Calculated properties

With r2SCAN, we obtain for Zn3CdTe4 (space group Amm2) a D_calc of 5.348 g/cm³, an average nearest-neighbor distance ⟨dNN⟩ of 2.663 Å, a lattice parameter a of 4.412 Å, a cell length b of 10.61 Å, a cell parameter along the c axis of 10.86 Å and a mean interatomic distance between zinc and its 4 nearest neighbouring atoms of 2.670 Å.
Calculations on tetragonal ordered Rb0.5K0.5CaAs (space group P4mm) with rSCAN yield a volume of 34.3 Å^3/atom.
With MACE-MPA-0 (machine-learned potential), we obtain for rhombohedral ordered Mg0.75Cd0.25O (space group R-3m) a heat of formation of -2.38 eV per atom.
With r2SCAN+SOC, we obtain for orthorhombic Sc3Mo (space group Immm) a volume of 20.8 Å^3/atom.
Calculations on cubic Hf3ZrCN3 (space group Pm-3m) (biaxial ε∥ = -0.8%, (110) plane) with PET-OMat-S (machine-learned potential) yield a lowest optical-branch frequency at the BZ center (negative for an imaginary mode) of 147.7 cm^-1.
With EAM (force field), we obtain for orthorhombic TaAgAl (space group Imma) a volume of 17.4 Å^3/atom.
With HSE06+BSE, we obtain for zircon-type ScVO4 (space group I41/amd) a binding energy Eb of the lowest-energy direct exciton of 0.514 eV and a refractive index at 589 nm including excitonic effects of 2.302.
Calculations on tetragonal ordered Hf0.5Zr0.5MoSi (space group I4mm) with PBEsol yield an electronic density of states near the Fermi level (within about 0.2 eV) of 0.557 states/eV per atom, a GH of 44.88 GPa, an aggregate Young's modulus Y (VRH) of 124.4 GPa, an elastic stiffness coefficient c11 of 197.8 GPa, an elastic stiffness coefficient c12 of 194.7 GPa and an elastic stiffness coefficient c13 of 129.2 GPa.
Calculations on monoclinic CoAg4Sn (space group C2/m) with PBEsol (remark: without LO-TO splitting) yield a maximum zone-center phonon frequency (no LO-TO splitting) of 195 cm^-1.
Calculations on orthorhombic ordered TiGe0.5Si0.5 (space group Amm2) with AM05 yield a calculated energy band gap of 0.00 eV.
With PET-OMat-S+D3(BJ) (machine-learned potential), we obtain for AlGa3Se2S2 (space group Pm) a heat of formation of -0.68 eV per atom.
With r2SCAN+D3(BJ)-ATM, we obtain for triclinic B6AsP3Sb2 (space group P1) (remark: doubtful: it includes the strain energy of another functional's geometry) a B3As2Sb–B3P2Sb mixing energy (Imm2 endmembers as reference) of 2.965 meV atom⁻¹.
Calculations on rhombohedral RbAu3Si (space group R3m) with PBEsol yield a compression modulus of 69 GPa.
Calculations on monoclinic ordered Ga0.5Al0.25In0.25As0.75Sb0.25 (space group Cm) with HSE06 yield a calculated direct band gap of 0.979 eV.
Calculations on monoclinic ordered In0.75Ga0.25P0.5Sb0.5 (space group C2) (biaxial ε∥ = +3%, (100) plane) with GW (G0W0 from r2SCAN) yield a calculated energy band gap of 0.47 eV.
Calculations on trigonal ordered SnSe1.5Te0.5 (space group P3m1) with HSE06+D3(BJ) yield a compression modulus of 39 GPa.
Calculations on monoclinic La3Y2LuSb3Bi3 (space group Cm) with TM (remark: doubtful: it includes the strain energy of another functional's geometry) yield a heat of formation of -1.09 eV per atom.
Calculations on tetragonal RhAl (space group P4/mmm) with LDA yield a volume of 12.9 Å^3/atom.
With HSE06+D3(BJ), we obtain for triclinic TaMoS4 (space group P1) an electronic density of states near the Fermi level (within about 0.4 eV) of 0.312 states/eV per atom.
With PET-OMat-S+D3(BJ) (machine-learned potential), we obtain for MgNbVO2F8 (space group Cm) a volume of 15.3 Å^3/atom.
Calculations on InGaSb2 (space group R3m) with PBEsol yield a volume of 31.6 Å^3/atom.
With HSE03, we obtain for rhombohedral LaBiFeAlO6 (space group R3) (remark: not the ground state) an effective mass of electrons of 0.89 m₀.
With LDA, we obtain for monoclinic Mg6TeS5 (space group Cm) (remark: doubtful: it includes the strain energy of another functional's geometry) a heat of formation of -1.38 eV per atom.
With r2SCAN, we obtain for tetragonal Mo2Si (space group P4/nmm) (in the unit cell of Ti2Si) an average nearest-neighbor distance ⟨dNN⟩ of 2.597 Å and a Mo-site bond distance averaged over the first neighbor shell of 2.639 Å.